formula, case, method, remark, "Se 3d5/2 core-level binding energy (CLBE, from the surface's pre-adsorption vacuum level, aligned to one measured peak) [eV]"
bare α-Al2O3(0001), "Se atom (bonded to 2 H, and to Al of the surface) of intact adsorbed H2Se, coverage 0.73 per nm²", HSE06 ΔSCF on r²SCAN+rVV10 geometries, "its lab check passed, but had no case like this; its calibration, in a metal, may not carry over; at best metastable, as a reacted form is lower", 62.11